DFT results

With optB88-vdW, we obtain for a neutral Y-on-La antisite (site 2 of 3) in La3YO6 in P-6m2 (30-atom cell) a theoretical widest band gap in the vicinity of the Fermi level of 1.587 eV and a theoretical energy gap between occupied and unoccupied states of 1.587 eV.
With HSE03, we obtain for a 2D form of orthorhombic gadolinium telluride (GdTe$_{3}$) in Cmcm (1L) a magnetic moment of 1.75 Bohr magnetons per atom.
With r2SCAN, we obtain for V$_{Sn}^{×}$ (site 1 of 2) in tetragonal MoPd$_{12}$Sn$_{3}$ intermetallic in P4/mmm (supercell size: 32 atoms, reference: pure elements) a ΔE$_{f}$ of 2.87 eV.
Calculations on monoclinic Sn$_{3}$S$_{2}$Se$_{4}$ in C2/m with HSE06@PBE yield a theoretical energy band gap of 1.42 eV.
Calculations on a neutral Ta-on-Nb antisite (next to 4 Mo and 4 Nb) in TaNb2Mo3 in Pmma (24-atom cell, from the pure elements) with HSE06 (remark: doubtful: it includes the strain energy of another functional's geometry) yield a ΔE$_{f}$ of -0.05 eV.
With r2SCAN, we obtain for V$_{Y}^{×}$ in cubic yttrium indium nitride (YIn$_{3}$N$_{4}$) in Pm$\bar{3}$m (supercell size: 32 atoms, reference: pure elements) a ΔE$_{f}$ of 10.31 eV.
Calculations on NiAs-type AlAs in P63/mmc with r2SCAN yield a density of states within about 0.4 eV of the Fermi energy of 0.183 states/eV per atom.
With r2SCAN, we obtain for Pt$_{Fe}$ in tetragonal scandium iron germanide (ScFeGe) in P4/nmm (on 1 of 8 sublattice sites) a density of states within about 0.4 eV of the Fermi energy of 0.589 states/eV per atom, a near-E$_{F}$ spin polarization of -38.04 %, a M$_{tot}$ per cell of 19.99 Bohr magnetons and a largest local magnetic moment (spin contribution) of 2.953 Bohr magnetons.
With r2SCAN, we obtain for the (110) face of tetragonal IrPtNi$_{3}$Al$_{5}$ intermetallic in P4mm (8.2 Å thick film) an average nearest-neighbor distance of 2.464 Å, a film thickness (nucleus to nucleus) of 6.771 Å and a minimum nearest-neighbour distance of 2.352 Å.
Calculations on trigonal vanadium molybdenum carbide (VMoC) in P3m1 with r2SCAN yield a density of states within about 0.4 eV of the Fermi energy of 0.487 states/eV per atom.
Calculations on Si$_{i}^{×}$ in monoclinic Ge$_{11}$SiC$_{4}$ in Pm (supercell size: 48 atoms, reference: pure elements) with HSE06 (remark: doubtful: it includes the strain energy of another functional's geometry) yield a ΔE$_{f}$ of 3.18 eV.
Calculations on hexagonal tantalum tungsten germanide (TaWGe) in P$\bar{6}$2m with r2SCAN yield a V/N of 15.9 A^3/atom.
With r2SCAN+D3(BJ)-ATM, we obtain for Ir$_{Nb}$ in monoclinic strontium niobium nitride (Sr$_{2}$NbN$_{3}$) in C2/c (on 1 of 4 sublattice sites) a ΔE$_{sub}$ of 5.62 eV.
Calculations on HfZr2Ti2N5 in Immm with HSE06 yield a density of states within about 0.4 eV of the Fermi energy of 0.331 states/eV per atom.
Calculations on NaPdPS4 in Fmmm with B1WC yield a theoretical widest band gap in the vicinity of the Fermi level of 2.209 eV and a theoretical energy gap between occupied and unoccupied states of 2.209 eV.
With PBEsol, we obtain for triclinic potassium indium arsenide (KInAs) in P$\bar{1}$ (remark: doubtful: it relaxed to a cell whose proportions differ from the given one's by over 8%) a V/N of 30.4 A^3/atom.